β-MgPd3 in Pm-3m, cubic, neutral antisite Pd on the Mg sublattice, palladium-rich, 32 atoms/cell by PBE (remark: doubtful: it includes the strain energy of another functional's geometry) → E_f -0.26 eV
TlSe-type TlInSe2, (101) surface, film thickness 7.8 Å by PBEsol → ionisation energy 4.93 eV
YSc4GaN6 in P2/m, Zr substituting for Sc (site 1 of 2), 25% Zr by PBEsol → cell length a 5.544 Å, cell length b 3.190 Å, c-axis length 7.886 Å, average bond length at the dopant site (6 nearest neighbors) 2.231 Å, change in average atomic volume 1.063 %
hexagonal Au2AgPd in P-6m2, hexagonal, (11-20) surface, film thickness 5.8 Å by PBE → E_surf 1.04 J m-2
tetragonal Li3BN2 in I41/amd, tetragonal, C on the N site, 1 out of 8 by RPBE (remark: doubtful) → calculated max. energy gap near EF 2.035 eV
Hg2SeTe in R3m, (11-20) surface, 9.1 Å film by PBEsol → ionisation energy 5.12 eV
zinc-blende GeC in F-43m, cubic by r2SCAN → longitudinal acoustic velocity (polycrystalline average) 8.369 km/s, speed of sound (shear waves, polycrystal) 5.230 km/s, elastic-constant Debye temperature TD 747.6 K
NaLi3H8N4 in I-4, neutral H vacancy (site 2 of 2), 32-atom cell by vdW-DF-cx → cell spin magnetic moment 1 μ_B, maximum local spin moment 0.752 μ_B
InGaSe2 in P-6m2, neutral Se vacancy (next to 3 In), 32-atom cell by HSE06@PBE → calculated max. energy gap near EF 0.782 eV, calculated highest occupied to lowest unoccupied eigenvalue gap 0.782 eV
tetragonal GaAlSb2 in P-4m2, tetragonal by PET-OMAD-S (machine-learned potential) → volume per atom 28.8 A^3/atom
rhombohedral TiTaC2 in R-3m, rhombohedral, W on the Ti site, 1 out of 7 by PBEsol → energy of substitution 1.98 eV
HfZrSe2S2, isolated sheet by PBE (remark: doubtful: it includes the strain energy of another functional's geometry) → ΔEf -1.45 eV atom⁻¹
trigonal ReWS3Se in P3m1, trigonal by PBE+D3(BJ) → calculated energy band gap 0.00 eV
rhombohedral MgAl3Si8 in R-3m, rhombohedral by r2SCAN → volume per atom 17.8 A^3/atom
SnSi5Ge5C in Pm, neutral Cu interstitial, 24-atom cell, from the pure elements by r2SCAN (remark: doubtful: it includes the strain energy of another functional's geometry) → E_f 0.48 eV
hexagonal La3VO6 in P-62m, hexagonal by WC → volume per atom 20.0 A^3/atom
CaHgGeSb2 in P-6m2, Sc substituting for Ca, 12.5% Sc by r2SCAN → cell length a 4.539 Å, c-axis length 16.64 Å, change in average atomic volume -3.462 %
monoclinic HfZrTi2N4 in C2/m, monoclinic, neutral vacancy on the Hf sublattice, supercell of 32 atoms by r2SCAN → density of states within about 0.4 eV of the Fermi energy 0.313 states/eV per atom
orthorhombic PtNiGeSi in Pmn21, orthorhombic, (010) surface, film thickness 10.8 Å by PBE → workfunction 4.67 eV
trigonal KAgBr2 in P-3m1, trigonal by PW91 → volume per atom 30.5 A^3/atom
orthorhombic CrB in Cmcm, orthorhombic, neutral antisite Cr on the B sublattice, chromium-rich, 24 atoms/cell by LDA (remark: doubtful: it includes the strain energy of another functional's geometry) → E_f 2.99 eV
monoclinic HgZn5S4Se2 in Cm, monoclinic by r2SCAN → ΔEf -0.81 eV atom⁻¹
rhombohedral Sb in R-3m, (0001) surface, 11.1 Å film by PBE → E_surf 0.16 J m-2
monoclinic W2MoS5Se in Cm, monoclinic, isolated sheet, layer number N = 1 by HSE06@PBE → calculated minimum direct energy gap 2.262 eV